At the r²SCAN+rVV10 level, a Si dangling bond (backed by three O) near the interface of SiO2 on Si(001) (3.1 Å into the amorphous SiO2 from interface 1, total charge 0, reaction: Si-Cl + H2O → Si-OH + HCl) (remark: one path at one site in one model; the reactants have a lower arrangement; not checked against measurements) shows a reactant-state energy measured from the neutral passivated site and a gas-phase H2O molecule at infinite separation of 0.04 eV. According to HSE06, a Ga dangling bond back-bonded to three N atoms near the interface of SiO2 on the polar faces of GaN (0.7 Å into the GaN from interface 1, the Ga face, (0001), of GaN against SiO2, total charge 0, reaction: Ga-Cl + H2O → Ga-OH + HCl) (remark: one path at one site in one model; not checked against measurements) has a reactant-state energy measured from the neutral passivated site and a gas-phase H2O molecule at infinite separation of -0.96 eV, a transition-state energy relative to the isolated neutral passivated site and gas-phase H2O of 1.09 eV and an energy of the final state with respect to the neutral passivated site alone and a free H2O molecule of 0.74 eV. At the r2SCAN level, a Ge-centred dangling bond with Si₂Ge back-bonds near the SiO2/Si0.5Ge0.5(001) interface with Si0.5Ge0.5 at its own relaxed lattice constant (1.4 Å into the Si0.5Ge0.5 from interface 1, total charge 0, reaction: Ge-H + H2O → Ge-OH + H2) (remark: one path at one site in one model; not checked against measurements) shows a reactant-state energy measured from the neutral passivated site and a gas-phase H2O molecule at infinite separation of -0.05 eV, a transition-state energy relative to the isolated neutral passivated site and gas-phase H2O of 1.48 eV and an energy of the final state with respect to the neutral passivated site alone and a free H2O molecule of 0.35 eV. According to HSE06, a near-interface Si dangling bond with three Si back-bonds at HfSiO4/Si(001) (0.6 Å into the Si from interface 1, the upper (001) face of Si against HfSiO4, total charge 0, reaction: Si-H + H2O → Si-OH + H2) (remark: one path at one site in one model; not checked against measurements) has a reactant-state energy measured from the neutral passivated site and a gas-phase H2O molecule at infinite separation of -0.71 eV, a transition-state energy relative to the isolated neutral passivated site and gas-phase H2O of 1.47 eV and an energy of the final state with respect to the neutral passivated site alone and a free H2O molecule of -0.04 eV.